DFT results

Calculations on C15 CaPd2 (space group Fd-3m, cubic) (under 4 GPa) with PBE yield an electronic density of states near the Fermi level (within about 0.2 eV) of 0.557 states/eV per atom.